Relaxed structures from a DFT study of interstitial Si near the interface of Si4O5N2 on Si(001)

They can include metastable forms and reference structures, such as a clean host or a free molecule. Learned potentials proposed many of the starting structures, and made any amorphous part.

A periodic cell (H6N22O54Si155, charge +1, net moment 1 μB), relaxed in r2SCAN:
237
Lattice="11.5491 0 0 0 11.5491 0 -0.5436 -0.5228 28.8671" pbc="T T T"
O 10.907 7.303 0.165
O 0.396 11.347 0.3
O 3.303 11.32 0.326
Si 10.302 11.412 0.499
Si 9.292 3.843 0.571
O 5.154 6.024 0.591
Si 4.945 11.251 0.627
Si 2.191 3.561 0.665
Si 4.57 7.533 0.65
Si 5.197 3.287 0.832
Si 9.463 7.447 1.006
Si 2.272 7.583 1.014
Si 1.845 11.348 1.12
Si 9.562 1.786 1.806
O 5.561 8.072 1.828
Si 5.476 5.239 2.036
Si 1.79 5.525 2.027
Si 9.552 9.578 1.96
Si 5.488 1.455 2.133
Si 1.838 1.822 2.233
Si 9.378 5.514 2.229
Si 5.538 9.661 2.283
Si 1.82 9.418 2.376
Si 7.588 1.716 3.256
Si 11.354 1.853 3.407
Si 7.392 5.603 3.416
Si 11.403 5.555 3.426
Si 7.619 9.65 3.386
Si 3.652 5.557 3.503
Si 11.34 9.449 3.51
Si 3.701 1.719 3.628
Si 3.692 9.56 3.734
Si 7.503 3.644 4.726
Si 7.506 7.607 4.697
Si 7.59 -0.069 4.812
Si 11.36 7.493 4.808
Si 11.369 11.442 4.777
Si 3.706 3.681 4.909
Si 11.383 3.697 4.854
Si 3.706 7.508 4.87
Si 3.65 11.441 5.047
Si 9.413 7.526 6.129
Si 9.485 -0.112 6.184
Si 1.752 3.677 6.228
Si 5.654 3.664 6.207
Si 9.42 3.694 6.155
Si 1.742 7.527 6.179
Si 5.652 7.549 6.175
Si 1.674 11.427 6.246
Si 5.669 11.419 6.214
Si 5.663 5.618 7.54
Si 9.428 5.623 7.531
Si 1.721 9.467 7.528
Si 5.638 9.473 7.54
Si 9.456 9.472 7.497
Si 1.734 1.774 7.601
Si 5.64 1.76 7.585
Si 9.465 1.788 7.561
Si 1.754 5.622 7.568
Si 3.692 1.746 8.905
Si 7.551 1.753 8.936
Si 11.376 1.773 8.946
Si 3.713 5.625 8.898
Si 7.546 5.622 8.941
Si 11.363 5.626 8.914
Si 3.671 9.482 8.851
Si 7.558 9.482 8.901
Si 11.366 9.477 8.89
Si 3.704 3.672 10.241
Si 3.685 7.585 10.237
Si -0.159 -0.169 10.295
Si 3.69 -0.181 10.255
Si 7.549 -0.167 10.311
Si -0.161 3.69 10.28
Si 7.537 3.675 10.269
Si -0.164 7.581 10.26
Si 7.55 7.574 10.27
Si 1.793 -0.201 11.645
Si 5.588 -0.165 11.643
Si 9.456 3.637 11.609
Si 1.791 3.654 11.612
Si 5.611 3.68 11.618
Si 1.766 7.555 11.625
Si 9.477 7.596 11.626
Si 5.605 7.653 11.599
Si 9.482 -0.164 11.679
Si 9.495 5.599 12.842
Si 5.569 5.688 12.838
Si 1.785 5.588 12.933
Si 1.804 1.726 12.996
Si 5.595 1.751 13
Si 9.464 1.758 13.052
Si 1.823 9.448 13.058
Si 5.622 9.523 13.093
Si 9.458 9.485 13.072
Si 7.538 5.762 14.055
Si -0.177 5.452 14.232
Si 3.715 5.699 14.283
Si -0.115 1.642 14.373
Si 7.5 1.73 14.387
Si 3.702 1.788 14.411
Si -0.13 9.377 14.377
Si 3.722 9.464 14.515
Si 7.551 9.635 14.499
Si 7.378 3.852 15.316
Si -0.112 7.342 15.555
Si 7.516 7.561 15.566
Si 0.079 3.568 15.704
Si 3.702 3.808 15.665
Si -0.155 -0.282 15.779
Si 3.727 -0.104 15.822
Si 3.749 7.489 15.867
Si 7.564 -0.008 16.056
Si 5.635 4.472 16.801
Si 9.458 7.111 16.754
Si 1.742 0.139 17.049
Si 8.919 3.832 16.974
Si 5.788 6.821 16.951
Si 1.719 6.895 16.951
H 1.687 1.64 17.071
Si 1.929 4.413 17.089
Si 9.638 -0.078 17.366
Si 5.528 -0.046 17.366
N 9.259 5.465 17.424
O 8.014 2.667 17.821
Si 10.848 2.989 17.914
O 5.322 10.097 18.241
O 1.381 7.814 18.27
O 10.296 1.222 18.383
O 5.87 3.975 18.381
N 9.73 7.703 18.381
N 5.525 1.313 18.515
O 6.293 6.999 18.504
O 9.483 10.325 18.495
O 2.214 3.702 18.55
Si 6.677 2.605 18.718
Si 9.694 6.086 18.954
Si 1.828 -0.1 19.394
O 11.15 5.588 19.449
Si 9.359 8.987 19.417
O 3.418 8.623 19.604
Si 4.413 9.903 19.602
N 3.517 -0.163 19.691
Si 1.81 8.349 19.733
Si 4.471 1.255 19.903
Si 7.129 7.105 19.895
N 1.068 1.481 19.962
Si 1.956 3.049 20.031
N 7.776 8.718 20.006
Si 10.898 1.383 20.052
N 8.485 5.972 20.129
N 1.17 9.954 20.077
O 7.205 2.398 20.225
N 3.47 2.507 20.649
O 1.371 7.104 20.744
O 7.521 -0.255 20.837
O 10.591 -0.017 20.765
Si 0.435 5.724 20.837
O 10.334 9.037 20.765
O 10.07 2.457 20.931
O 1.293 4.297 20.922
H 6.132 6.873 20.938
O 5.405 9.693 20.852
Si 7.009 9.775 21.1
Si -0.132 10.198 21.174
Si 6.96 1.201 21.324
N 5.289 1.071 21.458
Si 8.999 5.662 21.74
N 10.736 5.858 22.039
H 2.793 0.558 22.158
Si 3.815 1.606 22.164
O 8.59 4.171 22.216
Si 9.193 2.682 22.311
O 7.933 1.674 22.524
O 8.088 6.717 22.559
O 7.334 9.29 22.621
O 0.47 10.445 22.666
Si 7.225 7.834 23.336
O 5.637 7.452 23.367
O 10.143 2.467 23.585
O 3.898 2.07 23.716
Si 10.945 6.156 23.732
H 1.18 4.66 23.783
O 10.786 7.743 24.068
Si 0.977 10.913 24.174
H 7.055 4.389 24.337
N 0.848 5.455 24.314
O 3.219 8.104 24.327
O 2.488 -0.063 24.401
O 9.623 5.532 24.457
O 0.036 0.583 24.646
Si 4.697 7.523 24.687
N 7.827 7.755 24.935
Si 3.55 1.038 24.972
Si 10.463 1.69 24.968
N 0.859 9.489 25.104
N 7.094 4.955 25.173
Si 8.369 6.087 25.329
Si 10.887 8.76 25.338
O 4.895 0.271 25.439
O 4.589 6.035 25.366
O 9.777 9.93 25.418
Si 2.185 8.516 25.53
O 9.187 0.936 25.616
N 5.365 8.625 25.827
O 10.984 2.81 25.991
Si 1.342 5.557 25.97
Si 7.045 8.835 26.05
N 7.26 10.557 26.029
O 3.004 1.941 26.194
Si 5.715 5.151 26.168
O 1.794 7.09 26.199
Si 8.888 11.021 26.245
O 2.469 4.476 26.4
O 2.942 9.394 26.645
Si 5.923 -0.078 26.665
O 10.864 7.926 26.717
N 5.083 3.677 26.797
Si 3.39 3.297 27.036
N 0.001 5.271 27.018
N 8.86 6.158 26.951
Si 4.433 9.108 27.173
O 6.482 1.302 27.307
Si -0.398 3.634 27.365
O 6.28 6.042 27.416
Si 10.449 6.523 27.429
O 7.441 8.385 27.566
O 9.225 11.004 27.834
Si 6.073 2.759 27.929
N 5.09 10.539 27.886
Si 7.614 6.796 27.955
O 0.722 2.842 28.206
O 4.348 7.892 28.216
O 9.89 3.615 28.34
O 7.43 3.451 28.474
H 1.209 7.303 28.525
N 3.187 3.003 28.751

A periodic cell (H6N22O54Si155, charge +2), relaxed in r2SCAN:
237
Lattice="11.5491 0 0 0 11.5491 0 -0.5436 -0.5228 28.8671" pbc="T T T"
O 10.905 7.3 0.166
O 0.393 11.345 0.315
O 3.302 11.322 0.344
Si 10.296 11.415 0.495
Si 9.288 3.845 0.566
O 5.153 6.02 0.597
Si 4.573 7.531 0.649
Si 4.946 11.256 0.623
Si 2.188 3.557 0.658
Si 5.194 3.282 0.823
Si 9.459 7.444 1
Si 2.272 7.579 1.01
Si 1.841 11.348 1.125
Si 9.558 1.788 1.809
O 5.564 8.074 1.828
Si 5.475 5.234 2.039
Si 1.788 5.523 2.033
Si 9.544 9.575 1.96
Si 5.491 1.458 2.14
Si 1.833 1.826 2.246
Si 9.375 5.514 2.231
Si 5.537 9.658 2.291
Si 1.814 9.407 2.382
Si 7.589 1.716 3.26
Si 11.347 1.855 3.409
Si 7.391 5.598 3.417
Si 11.398 5.55 3.425
Si 7.618 9.65 3.392
Si 3.648 5.547 3.503
Si 11.331 9.453 3.507
Si 3.701 1.717 3.628
Si 3.685 9.556 3.736
Si 7.502 3.644 4.731
Si 7.505 7.604 4.698
Si 7.59 -0.07 4.816
Si 11.361 7.492 4.806
Si 11.366 11.441 4.781
Si 3.704 3.677 4.918
Si 11.379 3.698 4.859
Si 3.705 7.499 4.872
Si 3.651 11.433 5.053
Si 9.411 7.526 6.126
Si 9.481 -0.111 6.189
Si 1.749 3.675 6.229
Si 5.653 3.662 6.21
Si 9.417 3.693 6.157
Si 1.74 7.528 6.177
Si 5.651 7.548 6.175
Si 1.67 11.427 6.246
Si 5.671 11.419 6.217
Si 5.659 5.617 7.54
Si 9.429 5.622 7.529
Si 1.723 9.466 7.528
Si 5.64 9.47 7.541
Si 9.457 9.47 7.496
Si 1.733 1.774 7.602
Si 5.639 1.758 7.587
Si 9.464 1.788 7.563
Si 1.754 5.621 7.567
Si 3.69 1.746 8.905
Si 7.551 1.75 8.938
Si 11.374 1.771 8.946
Si 3.711 5.629 8.898
Si 7.545 5.624 8.937
Si 11.362 5.628 8.912
Si 3.671 9.483 8.85
Si 7.56 9.478 8.902
Si 11.364 9.475 8.889
Si 3.704 3.672 10.236
Si 3.687 7.588 10.235
Si -0.157 -0.171 10.293
Si 3.692 -0.181 10.254
Si 7.552 -0.17 10.309
Si -0.159 3.691 10.274
Si 7.536 3.676 10.264
Si -0.164 7.58 10.26
Si 7.55 7.57 10.271
Si 1.792 -0.202 11.643
Si 5.59 -0.166 11.641
Si 9.457 3.635 11.603
Si 1.791 3.657 11.609
Si 5.609 3.683 11.615
Si 1.767 7.561 11.621
Si 9.477 7.591 11.629
Si 5.604 7.657 11.599
Si 9.482 -0.17 11.678
Si 9.494 5.59 12.841
Si 5.569 5.69 12.835
Si 1.792 5.594 12.922
Si 1.812 1.728 12.986
Si 5.601 1.751 12.993
Si 9.468 1.756 13.043
Si 1.825 9.449 13.058
Si 5.624 9.525 13.095
Si 9.46 9.481 13.075
Si 7.535 5.764 14.056
Si -0.166 5.453 14.228
Si 3.715 5.703 14.282
Si -0.109 1.637 14.369
Si 7.504 1.731 14.386
Si 3.706 1.782 14.406
Si -0.128 9.376 14.379
Si 3.722 9.467 14.516
Si 7.553 9.638 14.501
Si 7.37 3.853 15.313
Si 3.692 3.803 15.648
Si -0.113 7.341 15.557
Si 7.515 7.562 15.567
Si 0.086 3.568 15.677
Si -0.152 -0.282 15.78
Si 3.728 -0.103 15.823
Si 3.747 7.491 15.87
Si 7.568 -0.005 16.057
Si 5.623 4.479 16.808
Si 9.456 7.109 16.755
Si 8.917 3.829 16.972
Si 5.784 6.828 16.955
Si 1.716 6.9 16.957
Si 1.743 0.146 17.052
H 1.689 1.647 17.067
Si 1.925 4.415 17.103
Si 9.643 -0.071 17.371
Si 5.529 -0.042 17.369
N 9.261 5.461 17.423
O 8.012 2.669 17.819
Si 10.855 2.997 17.901
O 5.324 10.099 18.237
O 1.377 7.822 18.27
O 10.31 1.231 18.382
O 5.868 3.977 18.38
N 9.728 7.703 18.376
N 5.525 1.317 18.514
O 6.293 7.002 18.504
O 9.49 10.329 18.494
O 2.231 3.699 18.552
Si 6.676 2.607 18.719
Si 9.694 6.086 18.954
Si 1.831 -0.096 19.398
O 11.151 5.589 19.447
Si 9.361 8.988 19.416
O 3.419 8.625 19.597
Si 4.415 9.905 19.601
N 3.52 -0.16 19.688
Si 1.812 8.353 19.734
Si 4.474 1.257 19.906
Si 7.13 7.108 19.897
N 1.069 1.486 19.961
Si 1.962 3.052 20.037
N 7.778 8.721 20.003
Si 10.902 1.379 20.06
N 8.485 5.974 20.128
N 1.173 9.959 20.078
O 7.207 2.4 20.224
N 3.474 2.508 20.653
O 1.372 7.107 20.741
O 7.524 -0.254 20.833
O 10.591 -0.019 20.769
Si 0.435 5.728 20.836
O 10.338 9.034 20.761
O 5.407 9.694 20.849
O 10.073 2.462 20.923
O 1.295 4.301 20.918
H 6.131 6.877 20.938
Si 7.011 9.778 21.099
Si -0.13 10.195 21.177
Si 6.964 1.201 21.324
N 5.292 1.07 21.459
Si 9 5.664 21.74
N 10.737 5.86 22.038
H 2.795 0.558 22.159
Si 3.819 1.605 22.167
O 8.593 4.172 22.214
Si 9.198 2.684 22.307
O 7.94 1.674 22.521
O 8.088 6.717 22.559
O 7.335 9.291 22.62
O 0.47 10.44 22.668
Si 7.225 7.835 23.334
O 5.636 7.454 23.368
O 10.15 2.466 23.578
O 3.901 2.067 23.721
Si 10.946 6.156 23.732
H 1.192 4.67 23.779
O 10.784 7.742 24.071
Si 0.977 10.91 24.176
H 7.05 4.391 24.334
N 0.849 5.457 24.316
O 3.217 8.106 24.331
O 2.49 -0.068 24.402
O 9.625 5.53 24.457
O 0.038 0.581 24.648
Si 4.695 7.524 24.686
N 7.827 7.754 24.935
Si 3.549 1.033 24.971
Si 10.465 1.689 24.962
N 0.857 9.488 25.109
N 7.093 4.954 25.172
Si 8.368 6.085 25.325
Si 10.886 8.759 25.339
O 4.893 0.268 25.444
O 4.586 6.036 25.367
O 9.776 9.928 25.42
Si 2.183 8.515 25.534
O 9.186 0.937 25.612
N 5.364 8.624 25.828
O 10.982 2.809 25.99
Si 1.341 5.558 25.97
Si 7.045 8.834 26.049
N 7.261 10.556 26.033
O 3.002 1.935 26.196
Si 5.714 5.152 26.165
O 1.795 7.09 26.208
Si 8.888 11.023 26.24
O 2.465 4.474 26.404
Si 5.924 -0.079 26.664
O 10.862 7.926 26.721
O 2.939 9.393 26.653
N 5.081 3.677 26.797
Si 3.389 3.294 27.028
N 0 5.27 27.021
N 8.858 6.154 26.95
Si 4.433 9.107 27.171
O 6.484 1.3 27.31
Si -0.402 3.633 27.36
O 6.275 6.038 27.419
Si 10.447 6.521 27.427
O 7.439 8.383 27.567
O 9.227 11.011 27.833
Si 6.072 2.758 27.921
Si 7.61 6.794 27.949
N 5.089 10.538 27.89
O 0.715 2.838 28.209
O 4.35 7.895 28.222
O 9.888 3.612 28.341
O 7.423 3.452 28.478
H 1.204 7.302 28.525
N 3.184 2.998 28.751

A periodic cell (H6N22O54Si155, charge +2), relaxed in r2SCAN:
237
Lattice="11.5491 0 0 0 11.5491 0 -0.5436 -0.5228 28.8671" pbc="T T T"
O 10.915 7.295 0.165
O 0.402 11.349 0.301
O 3.309 11.323 0.323
Si 10.308 11.41 0.505
Si 9.296 3.839 0.568
O 5.158 6.022 0.59
Si 4.95 11.252 0.627
Si 2.2 3.554 0.664
Si 4.577 7.532 0.655
Si 5.197 3.28 0.826
Si 9.471 7.444 1.009
Si 2.277 7.585 1.009
Si 1.852 11.349 1.12
Si 9.563 1.785 1.808
O 5.556 8.068 1.843
Si 5.476 5.233 2.034
Si 1.797 5.526 2.022
Si 9.556 9.576 1.963
Si 5.489 1.455 2.136
Si 1.842 1.822 2.236
Si 9.383 5.51 2.229
Si 5.538 9.661 2.285
Si 1.822 9.419 2.375
Si 7.588 1.719 3.259
Si 11.355 1.858 3.407
Si 7.393 5.603 3.414
Si 11.408 5.557 3.425
Si 7.62 9.651 3.388
Si 3.654 5.561 3.503
Si 11.343 9.452 3.511
Si 3.702 1.723 3.631
Si 3.691 9.565 3.736
Si 7.5 3.648 4.728
Si 7.501 7.609 4.699
Si 7.586 -0.066 4.814
Si 11.358 7.496 4.808
Si 11.365 11.447 4.777
Si 3.702 3.687 4.91
Si 11.382 3.701 4.854
Si 3.702 7.513 4.87
Si 3.644 11.446 5.05
Si 9.409 7.532 6.13
Si 1.667 -0.112 6.247
Si 9.48 -0.105 6.187
Si 1.749 3.683 6.229
Si 5.648 3.673 6.208
Si 9.417 3.701 6.155
Si 1.738 7.534 6.18
Si 5.645 7.557 6.179
Si 5.662 11.428 6.215
Si 5.652 5.627 7.543
Si 9.42 5.63 7.532
Si 1.708 9.477 7.526
Si 5.622 9.485 7.544
Si 9.446 9.479 7.501
Si 1.728 1.782 7.606
Si 5.63 1.769 7.586
Si 9.458 1.796 7.562
Si 1.747 5.628 7.569
Si 3.685 1.756 8.912
Si 7.542 1.766 8.934
Si 11.368 1.783 8.949
Si 3.701 5.635 8.904
Si 7.536 5.633 8.941
Si 11.356 5.634 8.914
Si 3.65 9.501 8.855
Si 7.543 9.495 8.903
Si 11.357 9.488 8.895
Si 3.689 3.68 10.25
Si 3.663 7.602 10.234
Si -0.174 -0.156 10.301
Si 3.665 -0.166 10.271
Si 7.531 -0.15 10.31
Si -0.172 3.701 10.283
Si 7.523 3.688 10.27
Si -0.173 7.588 10.26
Si 7.53 7.586 10.27
Si 5.572 -0.161 11.646
Si 1.775 3.662 11.622
Si 5.599 3.689 11.624
Si 9.443 3.65 11.609
Si 1.753 7.572 11.633
Si 9.463 7.62 11.615
Si 5.579 7.67 11.595
Si 1.766 -0.17 11.668
Si 9.462 -0.146 11.678
Si 9.469 5.624 12.823
Si 5.542 5.707 12.834
Si 1.779 5.598 12.937
Si 1.748 1.757 13.041
Si 5.569 1.755 13.001
Si 9.436 1.777 13.056
Si 1.809 9.468 13.063
Si 5.627 9.527 13.099
Si 9.447 9.502 13.066
Si 7.514 5.791 14.038
Si -0.198 5.503 14.206
Si 3.703 5.695 14.308
Si -0.174 1.674 14.43
Si 7.473 1.709 14.384
Si 3.673 1.774 14.415
Si -0.148 9.449 14.377
Si 3.72 9.483 14.502
Si 7.562 9.618 14.514
Si 7.253 3.861 15.245
Si -0.117 7.404 15.517
Si 7.549 7.544 15.607
Si 11.205 3.645 15.73
Si 3.668 3.775 15.702
Si -0.198 -0.244 15.831
Si 3.726 -0.108 15.831
Si 3.782 7.517 15.857
Si 7.608 -0.034 16.058
Si 8.975 3.854 16.708
Si 5.618 4.468 16.831
Si 9.52 7.089 16.785
Si 1.807 4.535 16.932
Si 1.725 7.004 16.888
Si 1.736 0.169 17.044
Si 5.793 6.816 16.971
H 1.722 1.673 17.082
Si 5.574 -0.065 17.314
N 9.329 5.391 17.426
Si 9.644 -0.092 17.481
O 8.284 2.745 17.758
O 1.354 7.846 18.244
O 5.356 10.091 18.22
N 5.638 1.328 18.427
Si -0.173 3.746 18.35
O 6.043 3.94 18.358
O 9.444 10.166 18.445
O 6.279 6.964 18.534
N 9.779 7.601 18.451
O 10.192 1.034 18.571
Si 6.892 2.572 18.611
O 1.64 3.768 18.566
Si 9.62 6.006 18.971
Si 1.84 -0.095 19.377
O 11.146 5.369 19.42
Si 9.373 8.913 19.459
N 3.553 -0.127 19.628
O 3.412 8.644 19.572
Si 4.429 9.917 19.568
Si 1.806 8.37 19.703
Si 4.538 1.293 19.789
Si 7.101 7.047 19.932
N 1.026 1.457 19.986
Si 10.823 1.296 20.063
O 7.415 2.291 20.104
Si 1.902 2.969 20.127
N 7.79 8.634 20.051
N 1.176 9.966 20.076
N 8.451 5.881 20.152
N 3.49 2.533 20.536
O 1.346 7.065 20.667
O 7.549 -0.318 20.804
O 10.372 9.001 20.782
O 5.407 9.686 20.829
O 10.589 -0.035 20.936
O 10.121 2.471 20.94
Si 0.451 5.694 20.882
O 1.299 4.263 20.996
H 6.098 6.802 20.964
Si 7.011 9.732 21.101
Si 7.048 1.168 21.242
Si -0.109 10.174 21.218
N 5.363 1.159 21.335
Si 8.978 5.628 21.776
N 10.726 5.858 22.019
H 2.877 0.56 22.071
Si 3.895 1.611 22.094
O 8.594 4.138 22.247
Si 9.226 2.655 22.314
O 7.971 1.633 22.478
O 8.078 6.719 22.541
O 7.317 9.282 22.631
O 0.555 10.365 22.683
Si 7.218 7.826 23.349
O 5.635 7.435 23.37
O 10.163 2.456 23.593
O 3.967 2.049 23.65
Si 10.951 6.168 23.736
H 1.031 4.54 23.863
O 10.823 7.752 24.06
Si 1.017 10.897 24.182
N 0.846 5.438 24.297
O 3.228 8.105 24.331
O 2.526 -0.058 24.355
H 7.068 4.363 24.35
O 9.613 5.545 24.423
O 0.062 0.567 24.616
Si 4.702 7.517 24.697
Si 3.591 1.039 24.932
N 7.837 7.748 24.935
Si 10.493 1.67 24.971
N 0.88 9.494 25.136
N 7.096 4.954 25.168
Si 8.37 6.081 25.333
Si 10.908 8.762 25.348
O 4.924 0.272 25.421
O 4.591 6.031 25.374
O 9.79 9.92 25.419
Si 2.199 8.507 25.543
O 9.217 0.924 25.621
N 5.378 8.622 25.827
O 11.024 2.796 25.982
Si 1.342 5.543 25.966
N 7.275 10.553 26.027
O 3.026 1.953 26.134
Si 7.057 8.834 26.053
Si 5.721 5.146 26.172
O 1.793 7.074 26.18
Si 8.902 11.012 26.252
O 2.469 4.463 26.386
Si 5.938 -0.078 26.663
O 10.874 7.908 26.711
O 2.957 9.375 26.661
N 5.092 3.672 26.794
N 8.87 6.147 26.948
Si 3.399 3.288 27.021
N 0.005 5.255 27.015
Si 4.454 9.104 27.182
O 6.496 1.304 27.3
Si -0.39 3.617 27.365
O 6.291 6.04 27.413
Si 10.458 6.509 27.432
O 7.459 8.379 27.564
O 9.232 10.995 27.839
Si 6.079 2.756 27.93
N 5.101 10.542 27.883
Si 7.624 6.79 27.958
O 0.722 2.826 28.213
O 4.38 7.888 28.224
O 9.883 3.592 28.318
O 7.428 3.457 28.48
H 1.215 7.305 28.52
N 3.19 2.987 28.733

A periodic cell (H6N22O54Si155, charge +2), relaxed in r2SCAN:
237
Lattice="11.5491 0 0 0 11.5491 0 -0.5436 -0.5228 28.8671" pbc="T T T"
O 10.912 7.281 0.18
O 0.392 11.345 0.307
O 3.305 11.322 0.34
Si 10.296 11.426 0.485
Si 9.295 3.843 0.576
O 5.157 6.008 0.602
Si 4.945 11.238 0.64
Si 2.194 3.548 0.652
Si 4.572 7.516 0.658
Si 5.203 3.273 0.831
Si 9.462 7.437 1.006
Si 2.267 7.574 1.004
Si 1.84 11.343 1.119
Si 9.549 1.785 1.812
O 5.539 8.057 1.856
Si 9.534 9.578 1.944
Si 5.47 5.225 2.047
Si 1.775 5.517 2.018
Si 5.482 1.448 2.147
Si 1.823 1.822 2.237
Si 9.364 5.511 2.238
Si 5.518 9.645 2.305
Si 1.803 9.405 2.373
Si 7.577 1.714 3.264
Si 11.337 1.855 3.407
Si 11.39 5.549 3.422
Si 7.379 5.596 3.423
Si 7.607 9.646 3.385
Si 3.629 5.54 3.493
Si 11.317 9.453 3.497
Si 3.684 1.716 3.625
Si 3.662 9.552 3.74
Si 7.481 3.641 4.733
Si 7.482 7.605 4.697
Si 7.568 -0.075 4.814
Si 11.335 7.494 4.798
Si 11.342 11.441 4.775
Si 3.676 3.677 4.912
Si 11.36 3.698 4.857
Si 3.671 7.492 4.861
Si 3.617 11.435 5.046
Si 9.387 7.526 6.122
Si 9.458 -0.111 6.186
Si 1.725 3.675 6.23
Si 5.623 3.662 6.204
Si 9.396 3.696 6.157
Si 1.711 7.525 6.17
Si 5.614 7.539 6.157
Si 1.642 11.432 6.243
Si 5.637 11.418 6.204
Si 5.619 5.619 7.533
Si 9.394 5.626 7.529
Si 1.682 9.466 7.515
Si 5.572 9.463 7.514
Si 9.417 9.47 7.493
Si 1.701 1.775 7.604
Si 5.599 1.758 7.577
Si 9.431 1.79 7.56
Si 1.719 5.624 7.565
Si 3.618 9.493 8.845
Si 3.658 1.746 8.907
Si 7.509 1.753 8.923
Si 11.341 1.774 8.944
Si 3.673 5.635 8.898
Si 7.502 5.63 8.928
Si 11.328 5.633 8.909
Si 7.488 9.47 8.858
Si 11.331 9.477 8.881
Si 3.662 3.677 10.237
Si 3.633 7.601 10.231
Si 7.485 7.584 10.25
Si 3.631 -0.175 10.264
Si 11.342 -0.172 10.284
Si 7.481 3.682 10.251
Si 11.347 3.696 10.27
Si 11.349 7.583 10.259
Si 7.456 11.359 10.258
Si 5.53 -0.146 11.649
Si 9.403 3.631 11.579
Si 1.747 3.663 11.603
Si 5.565 3.707 11.619
Si 1.728 7.572 11.635
Si 9.418 7.614 11.591
Si 5.547 7.69 11.594
Si 9.382 11.311 11.59
Si 1.735 -0.183 11.659
Si 9.43 5.618 12.785
Si 5.503 5.728 12.827
Si 9.306 1.67 12.907
Si 1.761 5.589 12.931
Si 1.698 1.756 13.012
Si 5.506 1.783 13.008
Si 1.793 9.467 13.072
Si 9.43 9.472 13.07
Si 5.609 9.554 13.109
Si 7.483 5.812 14.021
Si -0.239 5.482 14.149
Si 11.223 1.521 14.219
Si 3.679 5.745 14.32
Si 7.432 1.726 14.37
Si 3.604 1.861 14.431
Si -0.151 9.355 14.396
Si 3.703 9.531 14.518
Si 7.551 9.642 14.524
Si 7.201 3.887 15.224
Si 10.83 3.481 15.353
Si -0.07 7.297 15.566
Si 7.571 7.559 15.592
Si 3.647 3.872 15.734
Si -0.227 -0.281 15.785
Si 3.722 -0.019 15.839
Si 3.796 7.565 15.873
Si 7.609 0.013 16.07
Si 8.903 3.889 16.707
Si 5.633 4.502 16.837
Si 9.529 7.064 16.788
Si 1.704 0.138 17.02
Si 5.824 6.85 16.965
Si 1.8 7.006 16.998
H 1.442 1.777 17.063
Si 0.561 3.197 17.146
Si 5.575 0.007 17.347
N 9.352 5.386 17.408
Si 9.685 -0.019 17.495
Si 2.253 4.632 17.51
O 8.291 2.735 17.746
O 1.386 8.025 18.219
O 5.367 10.132 18.195
O 6.084 3.976 18.352
N 9.806 7.616 18.421
O 9.503 10.235 18.448
O 10.321 1.137 18.523
N 5.662 1.37 18.486
O 6.327 6.997 18.515
Si 6.918 2.603 18.635
O 2.777 3.976 18.927
Si 9.74 5.983 18.962
Si 1.91 0.028 19.405
Si 9.429 8.94 19.424
O -0.362 5.453 19.476
N 3.613 -0.073 19.631
O 3.451 8.695 19.59
Si 4.472 9.958 19.568
Si 1.836 8.455 19.717
Si 4.62 1.317 19.91
N 1.163 1.634 19.901
Si 7.178 7.055 19.906
Si 10.967 1.429 20.022
N 7.854 8.649 20.026
O 7.472 2.312 20.114
N 8.516 5.902 20.125
N 1.242 10.078 20.085
Si 2.151 3.139 20.208
O 1.37 7.157 20.657
O 10.419 9.105 20.748
O 7.679 -0.327 20.783
N 3.592 2.454 20.816
O 5.481 9.726 20.8
O 10.725 0.106 20.908
O 10.23 2.596 20.869
Si 0.474 5.747 20.852
H 6.167 6.826 20.936
O 1.375 4.354 21.044
Si 7.084 9.742 21.079
Si 7.175 1.153 21.244
Si -0.061 10.266 21.203
N 5.504 1.083 21.411
Si 9.037 5.653 21.749
N 10.769 5.901 22.041
H 3.154 0.309 22.209
Si 4.033 1.481 22.221
O 8.662 4.159 22.238
Si 9.348 2.702 22.263
O 8.141 1.625 22.44
O 8.105 6.705 22.545
O 7.355 9.276 22.615
O 0.55 10.401 22.701
Si 7.245 7.821 23.334
O 5.655 7.447 23.373
O 10.281 2.473 23.549
Si 10.973 6.17 23.742
O 4.03 1.993 23.754
H 1.223 4.687 23.774
O 10.81 7.75 24.093
Si 1.014 10.894 24.211
H 7.082 4.37 24.339
N 0.872 5.462 24.323
O 2.519 -0.075 24.427
O 3.239 8.097 24.351
O 9.649 5.533 24.452
O 0.07 0.561 24.678
Si 4.719 7.513 24.696
Si 10.5 1.683 24.946
N 7.852 7.742 24.932
Si 3.593 1 25.007
N 7.117 4.942 25.172
N 0.887 9.48 25.153
Si 8.392 6.074 25.327
O 4.61 6.021 25.367
Si 10.912 8.757 25.368
O 9.802 9.924 25.434
O 4.913 0.214 25.495
O 9.195 0.932 25.55
Si 2.211 8.502 25.561
N 5.394 8.607 25.841
O 10.968 2.801 25.999
Si 1.36 5.549 25.98
N 7.287 10.544 26.043
Si 7.076 8.823 26.051
O 3.029 1.928 26.2
Si 5.737 5.137 26.166
O 1.82 7.076 26.23
Si 8.91 11.034 26.226
O 2.485 4.463 26.404
Si 5.957 -0.105 26.704
O 10.879 7.919 26.745
O 2.976 9.377 26.675
N 5.102 3.664 26.802
Si 3.409 3.287 27.035
N 0.017 5.259 27.027
N 8.878 6.139 26.952
Si 4.469 9.086 27.19
O 6.505 1.285 27.334
Si -0.392 3.623 27.366
O 6.295 6.025 27.418
Si 10.464 6.508 27.44
O 7.472 8.37 27.567
O 9.246 -0.487 27.819
Si 6.089 2.749 27.931
N 5.124 10.51 27.924
Si 7.629 6.779 27.951
O 0.736 2.82 28.192
O 4.381 7.87 28.233
O 9.917 3.612 28.373
O 7.443 3.45 28.47
H 1.205 7.307 28.519
N 3.196 2.993 28.754
